DFT results

TbCo2B2 (I4/mmm) / r²SCAN / EFG Vzz (Co) 1.38 ×10²¹ V/m² / Co quadrupolar asymmetry parameter ηQ 0.00 / Co quadrupolar coupling magnitude 14.0 MHz / highest pure quadrupole resonance frequency of cobalt 3.01 MHz / EFG Vzz (B) 0.98 ×10²¹ V/m² / B quadrupolar asymmetry parameter ηQ 0.00
HfZr2Ru5Si2 (No. 127) / r²SCAN / EFG Vzz (Hf) -1.69 ×10²¹ V/m² / Hf quadrupolar asymmetry parameter ηQ 0.00 / Hf quadrupolar coupling magnitude 138 MHz / highest pure quadrupole resonance frequency of hafnium 29.6 MHz / EFG Vzz (Zr) -3.55 ×10²¹ V/m² / Zr quadrupolar asymmetry parameter ηQ 0.05